First-principles data

Within r2SCAN meta-GGA, the O interstitial near the SiO₂/Si(001) interface (model 3) (2.4 Å inside a-SiO₂ from interface 1, Si coordination number 2 (q = 0) and 2 (q = -2)) (remark: one site in one model; the defect moves or rebonds away from this site; its depth differs with its charge; the same calculation in HSE06 missed its lab check) is found to have a 0/-1 trap level above the silicon valence band edge of 0.02 eV and a -1/-2 trap level above the silicon valence band edge of 0.72 eV.